formula  symmetry  system  functional  remark  surface energy [J/m^2]  experiment
alpha-quartz silicon dioxide  -  (0001)-oriented surface, 10.9 Å thick film  PBEsol+D3  doubtful: it includes the strain energy of another functional's geometry  2.55  SiO2 (quartz, P3121): mean surface energy = 0.78 J/m² (powder)
NiFe  P4/nmm, No. 129  (100)-oriented surface, 3.7 Å thick film  DFT (PBE)  -  2.32  -
ScAlO₃ (scandium aluminate)  R3c, No. 161  (112̄0)-oriented surface, 7.5 Å thick film  DFT (PBE)  doubtful: it includes the strain energy of another functional's geometry  1.45  -
AgAl  I4₁/amd, No. 141  (001)-oriented surface, 12.5 Å thick film  DFT (PBE)  -  0.96  -
LaNbO₄ (lanthanum niobate)  I4₁/a, No. 88  (001)-oriented surface, 8.8 Å thick film  rev-vdW-DF2  doubtful: it includes the strain energy of another functional's geometry  0.90  -
RuRh  R3̄m, No. 166  (112̄0)-oriented surface, 6.7 Å thick film  r2SCAN meta-GGA  doubtful: it includes the strain energy of another functional's geometry  2.81  -
Ti₂AgZn  P4/mmm, No. 123  (110)-oriented surface, 4.0 Å thick film  MACE-MPA-0 (machine-learned potential)  -  1.36  -
chalcopyrite copper aluminum sulfide  -  (110)-oriented surface, 3.8 Å thick film  PET-MAD-S 1.6+D3(BJ) (machine-learned potential)  -  0.66  -
rock-salt aluminum nitride  -  (001)-oriented surface, 10.1 Å thick film  rVV10  -  1.55  -
orthorhombic lanthanum scandate  -  (001)-oriented surface, 5.7 Å thick film  MACE-MPA-0 (machine-learned potential)  -  1.10  -
AuCu3-type YSn₃  -  (111)-oriented surface, 8.1 Å thick film  DFT (PBE)  doubtful: it includes the strain energy of another functional's geometry  0.36  -
TiNbSi₄  Amm2, No. 38  (010)-oriented surface, 7.0 Å thick film  DFT (PBE)  doubtful: it includes the strain energy of another functional's geometry  1.77  -
zinc-blende AlP  F-43m  (110) surface, 11.7 Å film  DFT (PBE)  -  0.90  -
KNaGeF₆  F4̄3m, No. 216  (110)-oriented surface, 5.9 Å thick film  PET-MAD-S 1.6 (machine-learned potential)  -  0.39  -
CaHfPt₂  Amm2, No. 38  (010)-oriented surface, 8.5 Å thick film  PET-OMAD-S (machine-learned potential)  -  1.33  -
Cu2InAl3  Fmm2  (110) surface, 6.6 Å film  PW91  doubtful: it includes the strain energy of another functional's geometry  0.95  -
Mg₃ZnO₄  R3̄m, No. 166  (112̄0)-oriented surface, 6.0 Å thick film  PBE+D3(BJ)  doubtful: it includes the strain energy of another functional's geometry  2.57  -
WP₂ (tungsten diphosphide)  C2/m, No. 12  (100)-oriented surface, 3.7 Å thick film  RPBE  doubtful: it includes the strain energy of another functional's geometry  1.33  -
CuRu₃  Pm3̄m, No. 221  (111)-oriented surface, 6.5 Å thick film  vdW-DF-cx  doubtful: it includes the strain energy of another functional's geometry  2.42  -
monoclinic ZrO2  P21/c  (010) surface, 7.9 Å film  rigid-ion Morse (force field)  -  3.82  ZrO2 (monoclinic, P21/c): mean surface energy = 3.4 J/m² (surface enthalpy, anhydrous surface, averaged over facets, calorimetry on nanoparticles)
FeCo₄  I4/mmm, No. 139  (110)-oriented surface, 5.2 Å thick film  EAM (force field)  -  2.00  -
K  Im-3m  (110) surface, 14.8 Å film  DFT-LDA  doubtful: it includes the strain energy of another functional's geometry  0.13  K (bcc, Im-3m): mean surface energy = 0.149 J/m²
cubic barium fluoride  -  (111)-oriented surface, 14.5 Å thick film  SevenNet-0 (machine-learned potential)  -  0.30  surface energy = 0.28 J/m² ((111) face, cleavage)
TiCrN₂  P4/mmm, No. 123  (110)-oriented surface, 8.3 Å thick film  DFT (PBE)  doubtful: it includes the strain energy of another functional's geometry  1.12  -
Si3C2Ge  I-4m2  (100) surface, 9.7 Å film  r2SCAN meta-GGA  -  1.18  -
Ni₂Cu₃Al₅  Cm, No. 8  (010)-oriented surface, 8.0 Å thick film  r2SCAN meta-GGA  -  1.68  -
Ni₃Al₂Sb₂  Cm, No. 8  (010)-oriented surface, 3.9 Å thick film  r2SCAN meta-GGA  doubtful: it includes the strain energy of another functional's geometry  1.24  -
InAl₂SbAs₂  Imm2, No. 44  (100)-oriented surface, 6.3 Å thick film  DFT-LDA  -  0.76  -
ThRu₂B₂  Fddd, No. 70  (001)-oriented surface, 5.0 Å thick film  r²SCAN+SOC  doubtful: it includes the strain energy of another functional's geometry  2.23  -
BN (boron nitride)  F4̄3m, No. 216  (110)-oriented surface, 16.6 Å thick film  non-SCC DFTB+LJ (tight binding)  -  1.74  -
InAl₄Sb₅  Imm2, No. 44  (100)-oriented surface, 8.9 Å thick film  PET-OMat-S (machine-learned potential)  -  0.49  -
HfZrN2  Pmmn  (100) surface, 4.7 Å film  r2SCAN meta-GGA  doubtful: it includes the strain energy of another functional's geometry  2.68  -